Calculated properties

crystal, symmetry, system, theory, remark, result
decomposition of *HCOOH to *HCO and *OH on CO-modified Mo(110) (CO coverage 7.1 nm⁻²), -, surface cell area 1.12 nm², harmonic transition-state theory on optB88-vdW//rev-vdW-DF2, the same calculation in rev-vdW-DF2 missed its lab check on clean surfaces' barriers; any barrier to entering the layer is left out, log10 of the unblocked reaction probability per gas-surface encounter at 300 °C (no blocking by the layer) 0.0
monoclinic ZrO2, P21/c, "Sc on Zr's site next to Si on Zr's site, charge -1, C1 symmetry, local vibrational mode: the 3rd highest of 3, mainly a stretch of O-Si", DFT (r2SCAN), "its lab check passed, but had no case like this", change in harmonic wavenumber when the defect's silicon-28 atom is replaced by silicon-30 -10.1 cm⁻¹
substitutional Mn on the Ni site at the Σ5(210)[001] symmetric tilt grain boundary of CsCl-type NiAl, -, solute coverage 2.73 atoms/nm², PBEsol + Landauer transport, the same calculation in r2SCAN missed its lab check on pure metals' clean boundaries; what a magnetic solute adds depends strongly on the functional; may not be converged, Δγ_GB (specific resistance change from the clean GB) 0.276 fΩ m²; specific resistance 1.06 fΩ m²; R̄ 52.0 %; Landauer conductance divided by cross-sectional area 0.4910 ×10¹⁵ S/m²
substitutional point defect Mo_N in an unsupported h-BN monolayer, -, -, r²SCAN+rVV10, depends on the cell's size; not checked against measurements, formation energy when neutral (from bcc Mo and N2 gas) 10.32 eV
Si2N2O (amorphous), -, "reaction Si-N + H2S → Si-SH + H-N of one molecule with one Si-N bond, one site chosen for a low TS energy: bond length 1.72 Å, Si under attack bound to 1 O and 3 N, departing N bound to 3 Si at 87° and 122° from the bond", r²SCAN+rVV10, not checked against measurements; a learned potential made the glass, pre-reactive complex energy relative to the separated reactants (free molecule and empty glass) 0.31 eV
wurtzite AlN, P63mc, "Ca on Al's site next to Hf on Al's site, in its lowest form at each charge", DFT (r2SCAN), not checked against measurements, "P_min (q = 0), lowest principal value of the elastic dipole tensor P_ij (P > 0 for expansion) 19.1 eV; middle principal value of the elastic dipole tensor P_ij at q = 0 (positive = expands the crystal) 30.2 eV; largest principal value of the elastic dipole tensor in charge state 0 (positive for lattice expansion) 30.2 eV"
reaction HCOOH* → COOH* + H* on Ru(10-15) precovered with 2.2 TMM per nm², -, "1.35 nm² cell, tmm: trimethylenemethane", harmonic transition-state theory on optB88-vdW//rev-vdW-DF2, "the same calculation in rev-vdW-DF2 missed its lab check on clean surfaces' barriers; the layer rearranges into a lower form than its reference; an adsorbed state may be short-lived; the layer has a lower arrangement that the search missed; the barrier may be too high, as the path starts above the reactants' lowest state; counts from the reactant's rearranged layer; the top may be too high, as its layer is in a higher form than the reactant's; the search may have missed a lower arrangement of the layer", "log10(k_1/s⁻¹), forward step, T = 200 °C 7.4; log10(k_1/s⁻¹), forward step, T = 300 °C 8.4; log10(k_1/s⁻¹), forward step, T = 400 °C 9.1"
adsorbed CH3 on the aluminum-terminated (001) surface of θ-phase CuAl2 precovered by 6.8 iodine atoms per square nanometer, -, surface cell area 1.46 nm², rev-vdW-DF2, the surface itself rearranges, q_Bader(ads) -0.69 e; adsorption-induced work function change -0.04 eV; ω_max of the adsorbate (harmonic) 3070 cm⁻¹
the gas-phase dissociative electron attachment e⁻ + Co(OAc)3 → Co(OAc)2 + OAc⁻, -, -, ωB97M-V//ωB97X-D3(BJ), not checked against measurements, thermodynamic threshold energy at 0 K -1.01 eV
amorphous indium zinc oxide with an atomic In:Zn ratio of 2:1, -, "In atom (bonded to 6 O; 3.86 Å from the defect) at an O vacancy (charge 0; the missing O was bonded to 1 In and 3 Zn; nearest metals Zn at 1.9 Å, In at 2.2 Å, Zn at 2.3 Å, Zn at 2.3 Å and In at 3.3 Å)", DFT (r2SCAN), "such values missed their lab check, which had only other elements; a learned potential made the glass; includes a lasting rearrangement of the glass", quadrupole coupling constant C_Q of ¹¹⁵In 271 MHz; EFG asymmetry parameter η 0.77
an O vacancy near the interface of orthorhombic HfO2(100) on amorphous SiO2, -, "5.7 Å into the orthorhombic HfO2 from interface 2, at a site bonded to 3 Hf", TASK, one site in one model; shallow levels aren't counted; a nearby site is lower; a lower state of another sort isn't counted, most stable charge state for E_F at the valence band maximum of orthorhombic HfO2 2 e; stable charge q for E_F at the CBM of orthorhombic HfO2 -2 e
Si-I, -, "substitutional platinum dopant paired with a substitutional sulfur dopant, charge +1, spin 1/2, about C1 symmetry, nucleus: Si with 1 Pt at 2.33 Å and 3 Si at 2.34 to 2.41 Å, 2.33 Å from the atom with the most spin", hybrid DFT (HSE06), the isotropic part lacks core polarization, ²⁹Si isotropic hyperfine coupling constant -36.7 MHz; ²⁹Si dipolar hyperfine coupling T (A∥ = a_iso + 2T) -7.44 MHz
theta-Al2O3, -, "aluminum-site silicon paired with aluminum-site silicon, charge state 0, Cs symmetry", HSE06 at r²SCAN's lattice, -, d_avg(Si–O) for the second of two defect Si atoms (2 O neighbors) 1.747 Å; average distance between one of the two defect Si atoms and 2 neighboring O atoms 1.747 Å
amorphous indium zinc oxide with an atomic In:Zn ratio of 1:5, -, "H atom (neighbours Zn at 1.62 Å (which has 3 O); nearest O at 2.46 and 2.76 Å; H at 1.50 Å) at two interstitial H from a split H2 (charge 0; as one H on metal and a hydroxyl; the metals nearest to either H are Zn at 1.6 Å, Zn at 2.4 Å, Zn at 2.5 Å, In at 2.6 Å and In at 2.7 Å)", DFT (r2SCAN), "such values missed their lab check, which had only other elements; a learned potential made the glass; includes a lasting rearrangement of the glass", NQCC C_Q for ²H 0.054 MHz; EFG asymmetry parameter η 0.42
SiO2(101) surface in the α-cristobalite phase with a silanol number of 4.9 OH/nm² (single silanols), -, "etch step (*CH2)SiF(CH3)2 + HCl(g) → *CH3 + SiClF(CH3)2(g) (HCl breaking the last Si-C back bond), 1.63 nm² surface cell", transition-state theory on HSE06-D3(BJ)//r²SCAN+rVV10, r2SCAN+rVV10 missed its lab check on barriers, "log10 of the forward rate per vacant site (s⁻¹) from the gas at a reactant partial pressure of 1 Torr and 25 °C -21.8; log10 of the forward rate per vacant site (s⁻¹) from the gas at a reactant partial pressure of 1 Torr and 250 °C -11.4; log10 of the forward rate per vacant site (s⁻¹) from the gas at a reactant partial pressure of 1 Torr and 600 °C -5.8; log10 of the forward rate constant (s⁻¹) at 25 °C, starting from the adsorbed reactant -18.4; log10 of the forward rate constant (s⁻¹) at 250 °C, starting from the adsorbed reactant -5.3; log10 of the forward rate constant (s⁻¹) at 600 °C, starting from the adsorbed reactant 1.7"
hexagonal La2O3, -, "lanthanum-site hafnium paired with lanthanum-site hafnium, charge 0, on the O site with 4 La at 2.37 to 2.45 Å, atom: Hf with 6 O at 2.10 to 2.16 Å, part of the defect", DFT (r2SCAN), -, QTAIM atomic charge of Hf in the ground state 2.58 e
"HfO2(001) (monoclinic, aminated, 3.8 bridging NH2 + 3.8 bridging OH per nm²)", -, "F atom (in F5W; bonded to W, and to Hf of the surface) of reacted WF6 (split into F5H2NW (with NH2 from the slab, on Hf and O) and F (on Hf)), adsorbed at a surface density of 0.95 × 10¹⁴ per cm²", HSE06 ΔSCF on r²SCAN+rVV10 geometries, "its lab check passed, but had no case like this; the surface is metastable, as it has a lower form; other products may be lower", "F 1s binding energy (referenced to the vacuum level of the adsorbate-free surface, calibrated to one measured line) 689.26 eV"
gas-phase DEA channel MoF5(NiPr2) + e⁻ → MoF5 + NiPr2⁻, -, -, PBE0-D3(BJ)//ωB97X-D3(BJ), not checked against measurements, thermodynamic threshold energy at 0 K 1.25 eV
rhombohedral perovskite LaAlO3, -, phosphorus at an interstitial site, DD-RSH-CAM, a lower state may be missing; r2SCAN misplaces the host's 4f levels; an unsure finite-size correction; the host's gap may be too wide; this method missed its lab check, transition level (+5/+3) above E_v 2.96 eV; transition level (+5/+3) below E_c 3.46 eV
"the aqueous oxidation of the Si-H bond of SiH-H on an edge of a ten-atom cage cut from silicon and capped with H, as on a (100) face (a cluster model of silicon) by H2SO5", -, "3 further explicit waters, etchant at 1 mol/L, its parts already together, one-step oxidation", ωB97M-V/SMD//B3LYP-D4, "this method missed its lab check; probably too high, as this functional overestimates saddles with a long O-O bond", "ΔG‡ relative to separated reactants for Si-O bond formation, H-O bond formation, Si-H bond breaking, O-O bond breaking and H transfer, 25 °C 139.8 kJ/mol"
amorphous In-Ga oxide (In:Ga = 1:1), -, "In atom (with a share of the trapped electrons; neighbours O at 2.06, 2.15 and 2.15 Å; nearest metal Ga at 2.57 Å; 1.32 Å from the defect) at an O vacancy (charge 0; the missing O was bonded to 1 In and 2 Ga; nearest metals In at 1.3 Å, Ga at 1.6 Å, In at 3.5 Å, Ga at 3.5 Å and Ga at 3.5 Å)", DFT (r2SCAN), not checked against measurements; a learned potential made the glass; includes a lasting rearrangement of the glass; with the core hole its sign may differ, "ΔE_B(In 1s, initial state) with respect to the pristine-film In average 0.38 eV; initial-state indium 1s core-electron binding energy minus that of the same atom without the defect 0.60 eV"
anatase TiO2(001) hydroxylated to 4.7 terminal OH groups/nm², -, "C atom (bonded to 3 H and N; one of 8 alike) of intact adsorbed Hf(NMe2)4, adsorbed at a surface density of 0.78 × 10¹⁴ per cm²", r²SCAN on r²SCAN+rVV10 geometries, "the real surface's full reconstruction is left out; at best metastable, as a reacted form is lower", Q_Bader of C (ground state) 0.40 e; Bader charge of C with the core hole (hole charge included) -0.76 e; Bader electron gain ΔN of the adsorbate in response to core ionization (overestimates the transferred charge) 0.22; range of initial-state C 1s core-level shifts among like atoms (max − min) 0.73 eV
C-type Y2O3, -, "oxygen-site fluorine paired with the oxygen vacancy, charge 0, spin 1/2, about C1 symmetry, nucleus: F with 4 Y at 2.33 to 2.58 Å, part of the defect, 2.58 Å from the atom with the most spin", r²SCAN on HSE06 geometries, -, ∫(ρ↑ − ρ↓) dV over the atom's Voronoi cell 0.051 electrons
β-ZrF4(100) bearing one additional ZrF4 unit, -, "reaction Zr* + F* + HCOOH(g) → Zr(HCOO)* + HF(g) at the added Zr atom (originally bonded to 6 F), 1.54 nm² surface cell", HSE06-D3(BJ)//r²SCAN+rVV10, not checked against measurements, reaction energy of the ligand's uptake -0.39 eV
amorphous gallium zinc oxide with an atomic Ga:Zn ratio of 1:5, -, "Ga atom (with a share of the trapped electrons; neighbours O at 1.88, 1.88 and 1.95 Å; nearest metal Ga at 2.50 Å; 1.79 Å from the defect) at an O vacancy with one H 2.3 Å away (charge -1; as H on metal; the missing O was bonded to 2 Ga and 1 Zn; the metals nearest to the vacant site are Ga at 1.6 Å, Ga at 1.8 Å, Zn at 2.5 Å, Zn at 2.9 Å and Zn at 3.3 Å)", HSE06 ΔSCF on r²SCAN geometries, "not checked against measurements; a learned potential made the glass; metals trap two of the electrons, and in HSE06 such forms are almost never as stable as charge +1; without the cell's charged background, about 0.2 eV higher per unit of positive charge", Ga 2p BE shift vs. mean Ga BE of the defect-free film -0.42 eV
"4L GaSe (stacking sequence AbbA CaaC AccA CbbC, from the bottom)", -, "stacking sequence read from the bottom up, capital letters denote anions", rev-vdW-DF2, not checked against measurements, "a (fixed at the monolayer value) 3.783 Å; dipole potential step (upper vacuum relative to lower vacuum) 0.0 mV; 2D polarization P_z (+z upward, normal to the layers) 0.000 pC/m"
gas-phase dissociative ionization e⁻ + SiCpMe3 → SiCpMe2 + CH3⁺ + 2 e⁻, -, -, CCSD(T)//ωB97X-D3(BJ), not checked against measurements, thermodynamic threshold energy at 0 K 13.73 eV
clean Ge(100)-p(2×2) with buckled dimers, -, "O atom (in MoO2; bonded to Mo) of the adsorbed product of the step MoO2Cl* → MoO2* + Cl* (earlier: MoO2Cl2 dissociates at its bond to Cl), adsorbed at a surface density of 0.78 × 10¹⁴ per cm²", PBEsol ΔSCF on r²SCAN+rVV10 geometries, "not checked against measurements; the product may have lower forms; less sure, as electrons probably drifted into a level that the hole pulls down", O 1s XPS chemical shift referenced to the O atom bonded to Mo in the free MoO2Cl2 molecule -3.49 eV
GaN (0001) slab carrying 0.75 Cl per top Ga, -, "ligand transfer Cl* + HCOOH → HCOO* + HCl, which hands HCOO to a top Ga atom (originally bonded to 3 N and 2 Cl), 1.05 nm² surface cell", r²SCAN+rVV10, not checked against measurements; other bonds change too; the polar slab has an unscreened field; the product has a lower form, energy of the separated products relative to the separated reactants 0.42 eV
Y_Mo + H adatom pair in a suspended 2H-MoS2 monolayer, -, -, hybrid DFT (HSE06), "the same atoms are lower as another defect; the spin is unsure; may be a broken-symmetry spin state; such sites, shapes and spins missed their lab check", total spin magnetization for charge state +1 1 Bohr magnetons; total spin magnetization for charge state 0 0.0 Bohr magnetons
As2Se3, C2/m, interstitial Au, hybrid DFT (HSE06), "a lower state may be missing; spin-orbit coupling matters here, and is left out; less sure for a partly filled d or f shell; this method missed its lab check", transition level (+1/-1) above E_v 0.68 eV; transition level (+1/-1) below E_c 0.34 eV
rutile TiO2 supercell (12 formula units) with 4 Mg and 8 Sb substituting for Ti atoms, -, "most stable configuration found, fully relaxed, P42/mnm symmetry, ideal rutile axes, a ≤ b", r²SCAN+rVV10, not checked against measurements, length of lattice vector a 4.656 Å; b-axis length 4.656 Å; cell parameter along the c axis 3.087 Å; volume per formula unit 33.45 Å³